Computed values

compound & space group & system & theory & remark & result \\
\hline
Si–O bond cleavage in Si(OH)$_{2}$F-OSi(OH)$_{3}$ (a cluster model of SiO$_{2}$) by OH⁻ in aqueous solution & - & 2 further explicit waters, etchant at 1 mol/L, associative path & ωB97M-V/SMD//B3LYP-D4 & this method missed its lab check & gas-phase electronic energy component of the Gibbs free energy of activation at 25 °C 55.6 kJ/mol; continuum solvation contribution to the Gibbs energy of activation at 25 °C -9.9 kJ/mol; zero-point energy contribution to the Gibbs free energy of activation at 25 °C -4.7 kJ/mol; thermal enthalpy contribution to the Gibbs free energy of activation at 25 °C -1.0 kJ/mol; contribution of the entropy of activation to ΔG‡ at 25 °C (−TΔS‡) 2.1 kJ/mol \\
reaction RhCp(CO)2* + O* → RhCp(CO)* + CO2* on Rh(111) precovered with 5.1 O per nm² & - & 1.57 nm² cell & harmonic transition-state theory on optB88-vdW//rev-vdW-DF2 & the same calculation in rev-vdW-DF2 missed its lab check on clean surfaces' barriers; the barrier may be too high, as the path starts above the reactants' lowest state; may be too fast, as any rise to the separated fragments isn't counted & log10(k$_{f}$/s⁻¹) at 200 °C, per site at unit coverages -1.4; log10(k$_{f}$/s⁻¹) at 300 °C, per site at unit coverages 1.2; log10(k$_{f}$/s⁻¹) at 400 °C, per site at unit coverages 3.0 \\
a-InGaZnO$_{4}$ cooled at a rate of 270 × 10¹² K/s & - & Ga atom (bonded to 4 O at 1.78 to 1.89 Å), defect-free, quenched sample 1 & r2SCAN with semicore states & such values missed their lab check; a learned potential made the glass & C_Q(⁷¹Ga) -20.2 MHz \\
gaseous SbH2(SH) & - & name: dihydrido(sulfanyl)antimony & ωB97X-D3(BJ) & - & ZPE correction 0.636 eV; lowest harmonic frequency 164 cm⁻¹; highest harmonic vibrational frequency 2762 cm⁻¹ \\
CoSi$_{2}$ (cobalt disilicide) & - & densely packed step exposing a triangular microfacet (step B) on the (111) facet, fluorite structure, unreconstructed, terrace ending in a whole Si-Co-Si layer, one layer high, from the vicinal (221) surface with terraces 10.8 Å wide, second lowest-energy edge termination in PBEsol at midway chemical potentials, whose least coordinated atom is Si with 4 neighbours, with 1 more Si atom per period than the crystal and its terraces would have & RPBE on rescaled PBEsol geometries & rough, as it depends on the slab's thickness; such dipoles came out smaller than the few measured ones & step dipole moment per repeat unit (positive when it reduces the work function) -0.007 D \\
zinc-blende Si$_{0.5}$Ge$_{0.5}$ & - & silicon self-interstitial, an ordered alloy, charge +2 & r²SCAN & such values missed their lab check; one k-point can split like atoms by about 0.3 eV & initial-state Ge 2p core-level shift (CLS) in binding energy vs. pristine bulk, mean over 6 atoms 2.9 Å from the defect centre 0.85 eV \\
V substituting for Nb at a (11-20)-oriented 180° domain wall in R3c LiNbO$_{3}$ & - & the Y wall, charge 0, defect at (0, 0, 0) of the non-polar parent's rhombohedral cell, one defect per 82 Å² of wall & PBEsol on r2SCAN+rVV10 geometries & not checked against measurements & ΔE‡ of the domain-wall step through the defect, easier direction 0.276 eV; activation energy for the domain wall to step through the defect (harder direction) 0.277 eV; highest overall energy barrier for domain-wall motion past the defect in the easier direction 0.388 eV; overall barrier to wall passage through the defect, higher-barrier direction 0.389 eV; domain-wall motion barrier without the defect, for the same wall area 0.172 eV \\
gas-phase reaction CH3CH(CH3)NHCCH → CH3CHCH2 + CHCNH2 & - & - & PBE0-D3(BJ) & not checked against measurements & enthalpy of reaction at 298 K 89.1 kJ/mol; ΔS$_{rxn}$ (298 K, 1 bar) 168 J/(mol K) \\
reaction of [Pb(H$_{2}$O)$_{6}$]²⁺ with C$_{2}$H$_{4}$NO$_{2}$⁻ in water to give [Pb(C$_{2}$H$_{4}$NO$_{2}$)(H$_{2}$O)$_{3}$]⁺ and 3 H$_{2}$O & - & ligand, in any protonation state: glycinate & PBE0-D3(BJ)/SMD//B3LYP-D4 with no outer waters & the same calculation in ωB97M-V/SMD missed its lab check; the method's mean absolute error on like measurements is 8.8 log units & log10 of the stability constant at 25 °C 13.3 \\
m-HfO$_{2}$ (010) slab in vacuum (P21/c, 6 cation layers) & - & with 1 HCl taken up on each face per 26 Å² cell & r2SCAN+rVV10 & not checked against measurements & average bond length of surface OH bridging 2 metal atoms 2.12 Å; average Bader charge of surface OH bonded to 2 cations -0.67 e \\
rock-salt hafnium nitride & Fm-3m & - & PBEsol + Boltzmann transport & the same calculation in r2SCAN missed its lab check & phonon-limited electrical resistivity at 295 K 10.7 micro-ohm cm; phonon-limited electrical resistivity at 373 K 14.3 micro-ohm cm; phonon-limited electrical resistivity at 673 K 27.7 micro-ohm cm \\
amorphous indium zinc oxide with an atomic In:Zn ratio of 1:5 & - & H atom (neighbours Zn at 1.64 Å (which has 4 O), Zn at 1.78 Å (3 O); nearest O at 2.18 and 2.37 Å) with the most spin in its sphere at interstitial H (charge 0; as H on metal; nearest metals Zn at 1.6 Å, Zn at 1.8 Å, In at 2.7 Å, Zn at 2.9 Å and Zn at 2.9 Å) & HSE06 on r2SCAN geometries & a learned potential made the glass; the structure isn't a minimum in HSE06; this form is never the stable one in HSE06 & s-orbital spin population in the atom's PAW sphere 0.203 electrons \\
an isolated pair of neutral Nb and Pd atoms & - & lowest electronic state found, relative to the separate atoms & scalar-relativistic MP2 & not checked against measurements; less sure, as one determinant describes the pair poorly & potential energy of interaction with the atoms 0.6 Å apart 1555.1 eV; potential energy of interaction with the atoms 1.1 Å apart 116.4 eV; potential energy of interaction with the atoms 2 Å apart -1.736 eV; potential energy of interaction with the atoms 2.2 Å apart -2.430 eV \\
Th segregant at the Σ11 (113)[1-10] STGB in fcc Ir & - & one solute atom per 0.86 nm² & RPBE & only its sign in r2SCAN was checked against measurements & Rice-Wang ΔW$_{sep}$ per solute, most favorable free-surface site on either side of the fracture (< 0 embrittling) -3.19 eV \\
polar orthorhombic (Pca21) HfO2 with Sr on 3.12% of the cation sites and compensating vacancies on 1.56% of the O sites & - & (001) film at 0% biaxial strain, one quasi-random Hf31SrO63 cell, single domain, axis 1 the long one and 3 along the polarization as counted from fluorite & r²SCAN & not checked against measurements & elastic stiffness C$_{44}$ 93 GPa; elastic stiffness C$_{55}$ 84 GPa; elastic stiffness C$_{66}$ 122 GPa \\
pristine Co(0001) & - & 3-hexyne adsorbed, 0.84 nm² cell & optB88-vdW//r2SCAN+rVV10 & not checked against measurements & molecular ΔE$_{ads}$ (negative for binding) -2.82 eV \\
amorphous form of In$_{2}$O$_{3}$ & - & H atom (neighbours In at 1.89 Å (which has 4 O), In at 1.92 Å (4 O); nearest O at 2.69 and 2.77 Å) at an O vacancy holding two H (charge 0; as two H on metals; the missing O was bonded to 4 In; nearest metals In at 2.1 Å, In at 2.4 Å, In at 2.7 Å, In at 2.8 Å and In at 3.5 Å) & r²SCAN & such values missed their lab check, which had only other elements; a learned potential made the glass; includes a lasting rearrangement of the glass & quadrupolar coupling C_Q(²H) 0.049 MHz; asymmetry parameter of the nuclear quadrupole interaction 0.51 \\
gaseous SiH3 & - & name: silyl radical & ωB97M-V//ωB97X-D3(BJ) & - & adiabatic IP 7.97 eV; EA (adiabatic) 1.45 eV \\
interstitial O in amorphous In-Ga-Zn oxide (In:Ga:Zn = 2:3:1) & - & at a site where it rests at charge 0 as a peroxide ion, with O bonded to Ga at 2.11 Å, In at 2.20 Å, In at 2.54 Å, and O bonded to Ga at 2.16 Å, In at 2.17 Å, In at 2.48 Å & r²SCAN & a learned potential made the glass; not checked against measurements, and a related check on crystals missed; one site in one model; includes a lasting rearrangement of the glass & E(0/2-) - E$_{VBM}$ 0.68 eV \\
co-substituted orthorhombic HfO$_{2}$ (space group Pbcn, No. 60) with 3.12% Ta occupancy of the cation sites and 1.56% N occupancy of the anion sites & - & stress-free, one quasi-random Hf31TaO63N cell & r2SCAN+rVV10 & not checked against measurements & energy relative to the polar orthorhombic Pca2_1 phase 60.3 meV per formula unit \\
Si–O scission by HF$_{2}$⁻(aq) in the SiF$_{3}$-OGe(OH)$_{3}$ cluster representing the oxide of SiGe & - & 3 further explicit waters, etchant at 1 mol/L, associative path & ωB97M-V/C-PCM//B3LYP-D4 & this method missed its lab check; no saddle was found, so a constrained structure stands in for it & Gibbs energy of activation Δ‡G for TS1 measured from the isolated reactants (formation of the Si-F bond, 25 °C) 12.7 kJ/mol \\
OH-terminated amorphous SiO$_{2}$ (4.1 OH nm⁻²) & - & RuO4 adsorbed on a full inhibitor layer of CF3COOH (bound by CF3COOH + OH* → C2O2F3* + H2O; 3.4 per nm²), 1.45 nm² cell & transition-state theory on rev-vdW-DF2//r2SCAN+rVV10 & not checked against measurements; one patch of a glass that a learned potential made; the slab has a lower form; with estimated vibrations & log10 of the rate constant for non-dissociative desorption in s⁻¹ at 150 °C 12.9 \\
β-Si$_{3}$N$_{4}$(0001) (θ_F = 6.0 nm⁻², θ_NH = 6.0 nm⁻²) & - & ligand transfer F* + Al(CH3)3 → CH3* + AlF(CH3)2, which hands CH3 to a top Si atom (originally bonded to 3 N and 1 F), 1.50 nm² cell & HSE06-D3(BJ)//r2SCAN+rVV10 & r2SCAN+rVV10 missed its lab check on barriers; a higher saddle may lie on the way & forward activation barrier starting from the adsorbed reactant 1.50 eV; transition-state energy vs. reactants at infinite separation 0.74 eV; reverse barrier from the adsorbed products 1.76 eV; effective activation energy E$_{a}$,eff (largest uphill climb from any state to a later one, desorption included) 1.50 eV \\
tetragonal (P42/nmc) Hf0.5Zr0.5O2 & - & clamped to the polar phase's (111) plane at -2% biaxial strain, in its own lowest orientation, one quasi-random Hf16Zr16O64 cell & r2SCAN+rVV10 & this method missed its lab check; the tetragonal cell is distorted, and is tetragonal only on average & total energy relative to the ferroelectric orthorhombic (Pca2_1) film 23.4 meV per formula unit \\